DFT results

When platinum (Pt) (Fm-3m, No. 225) is calculated with PBEsol (remark: not checked against measurements), the bulk Sharvin conductance per unit area in the [111] direction at 300 K is 2.11 ×10¹⁵ S/m². When titanium disilicide (TiSi2) (Fddd, No. 70) (a < b < c) is calculated with r2SCAN (remark: not checked against measurements), the bulk Sharvin conductance per unit area in the [10-1] direction at 300 K is 0.583 ×10¹⁵ S/m². We ran PBEsol on Co (P63/mmc) (remark: not checked against measurements) and found that its bulk Sharvin conductance per unit area in the [1-210] direction at 300 K is 1.12 ×10¹⁵ S/m². We ran PBEsol on rescaled r2SCAN geometries on copper dialuminide (CuAl2) (I4/mcm, No. 140) (remark: not checked against measurements) and found that its bulk Sharvin conductance per unit area in the [1-1-1] direction at 300 K is 0.983 ×10¹⁵ S/m². When dimolybdenum nitride (Mo2N) (I41/amd, No. 141) is calculated with r2SCAN (remark: not checked against measurements), the bulk Sharvin conductance per unit area in the [110] direction at 300 K is 0.902 ×10¹⁵ S/m². When molybdenum phosphide (MoP) (P-6m2, No. 187) is calculated with PBEsol + non-self-consistent spin-orbit coupling on rescaled r2SCAN geometries (remark: not checked against measurements), the bulk Sharvin conductance per unit area in the [10-10] direction at 300 K is 0.619 ×10¹⁵ S/m². When cobalt aluminide (CoAl) (Pm-3m, No. 221) is calculated with RPBE on rescaled PBEsol geometries (remark: not checked against measurements), the bulk Sharvin conductance per unit area in the [1-21] direction at 300 K is 0.429 ×10¹⁵ S/m². We ran RPBE on rescaled r2SCAN geometries on tantalum mononitride (TaN) (P-6m2, No. 187) (remark: not checked against measurements) and found that its bulk Sharvin conductance per unit area in the [0001] direction at 300 K is 0.0280 ×10¹⁵ S/m². When tungsten (W) (Im-3m, No. 229) is calculated with r2SCAN (remark: not checked against measurements), the bulk Sharvin conductance per unit area in the [100] direction at 300 K is 0.875 ×10¹⁵ S/m². We ran PBEsol + non-self-consistent spin-orbit coupling on rescaled r2SCAN geometries on Ir (Fm-3m) (remark: not checked against measurements) and found that its bulk Sharvin conductance per unit area in the [001] direction at 300 K is 1.95 ×10¹⁵ S/m². When trimolybdenum silicide (Mo3Si) (Pm-3n, No. 223) is calculated with r2SCAN (remark: not checked against measurements), the bulk Sharvin conductance per unit area in the [001] direction at 300 K is 0.826 ×10¹⁵ S/m². We ran r2SCAN on nickel monosilicide (NiSi) (Pnma, No. 62) (remark: not checked against measurements) and found that its bulk Sharvin conductance per unit area in the [010] direction at 300 K is 0.566 ×10¹⁵ S/m². When tantalum metal (Ta) (Im-3m, No. 229) is calculated with PBEsol on rescaled r2SCAN geometries (remark: not checked against measurements), the bulk Sharvin conductance per unit area in the [011] direction at 300 K is 1.79 ×10¹⁵ S/m². When palladium silicide (Pd2Si) (P-62m, No. 189) is calculated with r2SCAN (remark: not checked against measurements), the bulk Sharvin conductance per unit area in the [1-100] direction at 300 K is 0.351 ×10¹⁵ S/m². When PtAl (P213, No. 198) is calculated with PBEsol + non-self-consistent spin-orbit coupling on rescaled r2SCAN geometries (remark: not checked against measurements), the bulk Sharvin conductance per unit area in the [1-10] direction at 300 K is 0.199 ×10¹⁵ S/m². We ran r2SCAN on IrAl (Pm-3m) (remark: not checked against measurements) and found that its bulk Sharvin conductance per unit area in the [111] direction at 300 K is 0.308 ×10¹⁵ S/m². We ran RPBE on rescaled r2SCAN geometries on zirconium mononitride (ZrN) (Fm-3m, No. 225) (remark: not checked against measurements) and found that its bulk Sharvin conductance per unit area in the [100] direction at 300 K is 1.03 ×10¹⁵ S/m². We ran PBEsol on rescaled r2SCAN geometries on niobium phosphide (NbP) (I41md, No. 109) (remark: not checked against measurements) and found that its bulk Sharvin conductance per unit area in the [1-10] direction at 300 K is 0.0720 ×10¹⁵ S/m². When TiN (Fm-3m) is calculated with r2SCAN (remark: not checked against measurements), the bulk Sharvin conductance per unit area in the [111] direction at 300 K is 1.32 ×10¹⁵ S/m². We ran RPBE on rescaled r2SCAN geometries on nickel disilicide (NiSi2) (Fm-3m, No. 225) (remark: not checked against measurements) and found that its bulk Sharvin conductance per unit area in the [1-10] direction at 300 K is 0.595 ×10¹⁵ S/m². We ran PBEsol + non-self-consistent spin-orbit coupling on rescaled r2SCAN geometries on rhodium aluminide (RhAl) (Pm-3m, No. 221) (remark: not checked against measurements) and found that its bulk Sharvin conductance per unit area in the [010] direction at 300 K is 0.478 ×10¹⁵ S/m². When cobalt monosilicide (CoSi) (P213, No. 198) is calculated with r2SCAN (remark: not checked against measurements), the bulk Sharvin conductance per unit area in the [1-21] direction at 300 K is 0.0665 ×10¹⁵ S/m². When ruthenium metal (Ru) (P63/mmc, No. 194) is calculated with PBEsol on rescaled r2SCAN geometries (remark: not checked against measurements), the bulk Sharvin conductance per unit area in the [0001] direction at 300 K is 1.69 ×10¹⁵ S/m². We ran r2SCAN on elemental silver (Ag) (Fm-3m, No. 225) (remark: not checked against measurements) and found that its bulk Sharvin conductance per unit area in the [011] direction at 300 K is 0.907 ×10¹⁵ S/m².